Calculated properties

Holes in Ga2Al4O8(O2) in Pnnm was studied in r²SCAN with spin–orbit coupling (remark: The holes are so heavy that they may hop rather than move in bands, which the calculation assumes), where its maximum S²σ/τ at room temperature equals 7.8 ×10¹⁰ W/(m K² s), its maximum S²σ/τ at 600 K equals 9.8 ×10¹⁰ W/(m K² s) and its maximum S²σ/τ at 900 K equals 10 ×10¹⁰ W/(m K² s).
Within HSE06 with spin–orbit coupling, electrons in Cd2Ta2O7 in Fd-3m is found to have a maximum S²σ/τ at room temperature of 2.4 ×10¹⁰ W/(m K² s), a maximum S²σ/τ at 600 K of 6.7 ×10¹⁰ W/(m K² s) and a maximum S²σ/τ at 900 K of 12 ×10¹⁰ W/(m K² s).
Within r²SCAN with spin–orbit coupling, holes in orthorhombic Sr2Ta2O7 in Cmc21 is found to have a maximum S²σ/τ at room temperature of 13 ×10¹⁰ W/(m K² s), a maximum S²σ/τ at 600 K of 27 ×10¹⁰ W/(m K² s) and a maximum S²σ/τ at 900 K of 36 ×10¹⁰ W/(m K² s).
Within r²SCAN with spin–orbit coupling, holes in monoclinic Ca[B(OH)4]2·2H2O in P2/c is found to have a maximum S²σ/τ at room temperature of 7.5 ×10¹⁰ W/(m K² s), a maximum S²σ/τ at 600 K of 11 ×10¹⁰ W/(m K² s) and a maximum S²σ/τ at 900 K of 11 ×10¹⁰ W/(m K² s).
Within r²SCAN with spin–orbit coupling, holes in monoclinic Zn3Te2Se in Cc is found to have a maximum S²σ/τ at room temperature of 5.9 ×10¹⁰ W/(m K² s), a maximum S²σ/τ at 600 K of 17 ×10¹⁰ W/(m K² s) and a maximum S²σ/τ at 900 K of 31 ×10¹⁰ W/(m K² s).
Within r²SCAN with spin–orbit coupling, electron transport in tetragonal PrPt3B in P4mm (remark: The undoped crystal's own electrons and holes change the coefficient by 10 μV/K or more up to 10²⁰ per cm³ at 300 K, up to 10²¹ at 600 K and up to 10²¹ at 900 K, and the second set's often at heavier doping and lower temperature too. Those values hang on the overlap, and on giving electrons and holes the same relaxation time. r2SCAN can close a real gap. In the DFT code and without spin-orbit coupling, HSE06 gives these bands no gap) is found to have a maximum S²σ/τ at room temperature of 0.29 ×10¹⁰ W/(m K² s), a maximum S²σ/τ at 600 K of 1.0 ×10¹⁰ W/(m K² s) and a maximum S²σ/τ at 900 K of 1.7 ×10¹⁰ W/(m K² s).
Within HSE06 with spin–orbit coupling, electron transport in orthorhombic Mg2TiGeN4 in Pmn21 is found to have a maximum S²σ/τ at room temperature of 5.9 ×10¹⁰ W/(m K² s), a maximum S²σ/τ at 600 K of 15 ×10¹⁰ W/(m K² s) and a maximum S²σ/τ at 900 K of 27 ×10¹⁰ W/(m K² s).
Within HSE06 with spin–orbit coupling, holes in TlCuHfSe3 in Cmcm is found to have a maximum S²σ/τ at room temperature of 7.5 ×10¹⁰ W/(m K² s), a maximum S²σ/τ at 600 K of 15 ×10¹⁰ W/(m K² s) and a maximum S²σ/τ at 900 K of 23 ×10¹⁰ W/(m K² s).